Calculated properties

BaCuO4 in P-1
functional: r2SCAN
remark: doubtful
mean electron mass: 2.34 electron masses

Sr2Pt4GaAl3 in C222, La substituting for Sr, 1 in 6
functional: MS0
density of states within about 0.4 eV of the Fermi level: 0.502 states/eV per atom